First-principles data

AgAlSiS₄ in I4̄, +1% biaxial strain in the (001) plane by r²SCAN+D4 → εs 7
Hf2SnSe6 in P-3m1 by rVV10 (remark: without LO-TO splitting) → top zone-centre optical mode 244 cm-1
PbZn₂CdSe₂Te₂ in Cm by DFT-HSE06 → calculated bandgap energy 1.6 eV
Mg₄SnSiO₈ in F4̄3m by optB86b-vdW (remark: doubtful) → orientationally averaged effective hole mass (harmonic average) 3.471 m_e